transition-state theory on HSE06-D3(BJ)//r2SCAN+rVV10 run on β-Si3N4(0001) with mixed OH/NH termination (6.0 and 6.0 groups per nm², respectively), reaction O-H* + Hf(MeCp)2Me2 → O-Hf(MeCp)Me2* + MeCpH (Hf(MeCp)2Me2 = dimethylbis(methylcyclopentadienyl)hafnium), surface cell area 1.50 nm², p = 10 Pa (remark: r2SCAN+rVV10 missed its lab check on sticking probabilities; a lower path may exist; the slab has a lower form; with estimated vibrations) finished: log10 of the rate constant of the reaction from the adsorbed state in s⁻¹ (250 °C) = -4.3
transition-state theory on optB88-vdW//r2SCAN+rVV10 run on Cu(111) (clean surface), reaction [C5H7N2]* + Ru(tmm)(CO)3 → [C5H7N2]Ru(tmm)(CO)2* + CO (Ru(tmm)(CO)3 = tricarbonyl(trimethylenemethane)ruthenium) at a full inhibitor layer of 1,3-dimethylimidazol-2-ylidene (bound by IMe → C5H7N2* + ½ H2; 3.4 per nm²), surface cell area 1.48 nm², p = 10 Pa (remark: not checked against measurements; from a constrained structure, not a true saddle; with estimated vibrations) finished: log10 of the rate constant of the reaction from the adsorbed state in s⁻¹ (250 °C) = -26.0
transition-state theory on optB88-vdW//r2SCAN+rVV10 run on OH-terminated amorphous SiO2 (4.1 OH nm⁻²), reaction Mo(CO)6 → Mo(CO)5* + CO at a full inhibitor layer of CF3COOH (bound by CF3COOH + OH* → C2O2F3* + H2O; 3.4 per nm²), surface cell area 1.45 nm², p = 10 Pa (remark: not checked against measurements; an unconfirmed saddle; one patch of a glass that a learned potential made; the slab has a lower form; with estimated vibrations) finished: log10 of the rate constant of the reaction from the adsorbed state in s⁻¹ (250 °C) = -3.2
transition-state theory on optB88-vdW//r2SCAN+rVV10 run on Si(100)-2×1:H, with a single H on every dimer atom, reaction Si-H* + Hf(NMe2)4 → Si-Hf(NMe2)3* + HNMe2 (Hf(NMe2)4 = tetrakis(dimethylamido)hafnium) at a full inhibitor layer of butylphosphonic acid (bound by BuPO3H2 + H* → PC4H10O3* + H2; 5.1 per nm²), surface cell area 1.18 nm², p = 10 Pa (remark: not checked against measurements; a surface atom is drawn up, over an unknown barrier; from a constrained structure, not a true saddle; its electronic state is in doubt; other bonds change too; with estimated vibrations) finished: log10 of the rate constant of the reaction from the adsorbed state in s⁻¹ (250 °C) = -50.0
transition-state theory on HSE06-D3(BJ)//r2SCAN+rVV10 run on OH-terminated amorphous Al2O3 (7.2 OH nm⁻²), reaction Mo(CO)6 → Mo(CO)5* + CO at a full inhibitor layer of hexanethiol (bound by HexSH + OH* → C6H13S* + H2O; 4.5 per nm²), surface cell area 1.11 nm², p = 10 Pa (remark: not checked against measurements; from a constrained structure, not a true saddle; one patch of a glass that a learned potential made; the slab has a lower form; with estimated vibrations) finished: log10 of the rate constant of the reaction from the adsorbed state in s⁻¹ (250 °C) = -39.2
transition-state theory on rev-vdW-DF2//r2SCAN+rVV10 run on W(110) (clean surface), reaction [C2H5O]* + HfI4 → I* + [C2H5O]HfI3 at a full inhibitor layer of ethanol (bound by EtOH → C2H5O* + ½ H2; 6.7 per nm²), less one molecule per cell,, surface cell area 1.48 nm², p = 10 Pa (remark: not checked against measurements; a lower path may exist; from a constrained structure, not a true saddle; the reference layer relaxed to a lower form; the top may be a constrained point on the way into the layer; with estimated vibrations) finished: log10 of the rate constant of the reaction from the adsorbed state in s⁻¹ (250 °C) = -5.9
transition-state theory on rev-vdW-DF2//r2SCAN+rVV10 run on bare TiN(100), reaction Ru(PhEt)(Et-chd) → Ru(PhEt)* + Et-chd* (Ru(PhEt)(Et-chd) = (1-ethyl-1,4-cyclohexadiene)(ethylbenzene)ruthenium) at a full inhibitor layer of butanal (bound by butanal → C4H7O* + ½ H2; 5.6 per nm²), less one molecule per cell,, 1.78 nm² cell, gas at 10 Pa (remark: not checked against measurements; a structure isn't fully relaxed; from a constrained structure, not a true saddle; with estimated vibrations) finished: log10 of the rate constant of the reaction from the adsorbed state in s⁻¹ (250 °C) = -36.2
transition-state theory on optB88-vdW//r2SCAN+rVV10 run on Ru(0001) (clean surface), reaction Si(nBu)(OH)3 → C4H11O3Si* + H* (by C-H scission; Si(nBu)(OH)3 = butyltrihydroxysilane), surface cell area 1.01 nm², p = 10 Pa (remark: r2SCAN+rVV10 missed its lab check on sticking probabilities; crowded by its periodic images; with estimated vibrations) finished: log10 of the rate constant of the reaction from the adsorbed state in s⁻¹ (250 °C) = 7.4
transition-state theory on HSE06-D3(BJ)//r2SCAN+rVV10 run on wurtzite CoO(0001) with 5.7 bridging OH per nm² (a model of native cobalt oxide), reaction BuSH → SBu* + H* (by S-H scission; BuSH = butanethiol), surface cell area 1.40 nm², p = 10 Pa (remark: r2SCAN+rVV10 missed its lab check on sticking probabilities; a lower path may exist; an unconfirmed saddle; includes a rearrangement of the surface; with estimated vibrations) finished: log10 of the rate constant of the reaction from the adsorbed state in s⁻¹ (250 °C) = 10.4
transition-state theory on HSE06-D3(BJ)//r2SCAN+rVV10 run on Cu2O(100) with 5.6 bridging OH per 100 Å² (model for the native oxide on copper), reaction HfCpCl3 → Hf(C5H5)Cl2* + Cl* (with one of the surface's OH pulled off it and onto the Hf, so that the unit has no bond to the surface; HfCpCl3 = trichloro(cyclopentadienyl)hafnium), surface cell area 1.43 nm², p = 10 Pa (remark: r2SCAN+rVV10 missed its lab check on sticking probabilities; an approximate top, which may be no true saddle; includes a rearrangement of the surface; with estimated vibrations) finished: log10 of the rate constant of the reaction from the adsorbed state in s⁻¹ (250 °C) = 11.5
transition-state theory on optB88-vdW//r2SCAN+rVV10 run on Mo(110) (clean surface), reaction [C5H14NSi]* + Mo(MeCp)(CO)2(NO) → MeCp* + [C5H14NSi]Mo(CO)2(NO)* (Mo(MeCp)(CO)2(NO) = dicarbonyl(methylcyclopentadienyl)(nitrosyl)molybdenum) at a full inhibitor layer of (dimethylamino)trimethylsilane (bound by SiMe3(NMe2) → SiC5H14N* + ½ H2; 2.0 per nm²), surface cell area 1.54 nm², p = 10 Pa (remark: not checked against measurements; from a constrained structure, not a true saddle; with estimated vibrations) finished: log10 of the rate constant of the reaction from the adsorbed state in s⁻¹ (250 °C) = -11.4
transition-state theory on HSE06-D3(BJ)//r2SCAN+rVV10 run on OH-terminated amorphous HfO2 (6.7 OH nm⁻²), reaction O-[C3H9Si]* + Hf(NEtMe)4 → O-Hf(NEtMe)3* + [C3H9Si]NEtMe (Hf(NEtMe)4 = tetrakis(ethylmethylamido)hafnium) at a full inhibitor layer of (dimethylamino)trimethylsilane (bound by SiMe3(NMe2) + H* → SiC3H9* + C2H7N; 2.5 per nm²), less one molecule per cell,, surface cell area 1.19 nm², p = 10 Pa (remark: not checked against measurements; crowded by its periodic images; one patch of a glass that a learned potential made; other bonds change too; with estimated vibrations) finished: log10 of the rate constant of the reaction from the adsorbed state in s⁻¹ (250 °C) = -6.6